Simulation summary

Crystal, Symmetry, System, Theory, Result
InAlP2, -, "(11-20) film, approximately 8 Å thick, {110} in cubic notation, with antimony replacing the outermost phosphorus", PBE, mean nearest-neighbour (NN) spacing 2.433 Å; thickness d from the bottommost to the topmost atom 7.695 Å; shortest interatomic distance between a substituted site and the remainder of the film 2.638 Å
(1 1 0) tetragonal silver gallium disulfide surface, -, d_slab = 4.0 Å, LDA, mean nearest-neighbour (NN) spacing 2.267 Å; distance between the top and bottom atomic planes of the slab 3.042 Å; minimum interatomic distance 2.224 Å
vacancy-ordered double perovskite caesium hexachloroplumbate(IV), "Fm-3m, no. 225", "(1 1 0) surface, d_slab = 7.7 Å", PBE, mean nearest-neighbour (NN) spacing 2.796 Å; distance between the top and bottom atomic planes of the slab 7.164 Å; minimum interatomic distance 2.543 Å
(11-20) In3As2Sb surface, "P3m1, no. 156", d_slab = 8.8 Å, PBEsol, mean nearest-neighbour (NN) spacing 2.656 Å; distance between the top and bottom atomic planes of the slab 7.674 Å; minimum interatomic distance 2.613 Å